{"compound": "bare RuAl(110)", "system": "surface Al atom (bonded to 6 Ru and 4 Al, and to Al of the adsorbate; 0.1 Å below the adsorbate-free surface's top heavy atom) beside intact adsorbed AlMeCl2, coverage 1.00 per nm²", "method": "r2SCAN+rVV10", "remark": "at best metastable, as a reacted form is lower", "shortest Al–Ru bond length [Å]": 2.51, "longest Al–Ru bond [Å]": 2.61, "shortest Al–Al bond [Å]": 2.85, "length of the longest aluminum–aluminum bond [Å]": 2.99, "length of the Al–Al bond to the adsorbate [Å]": 2.73}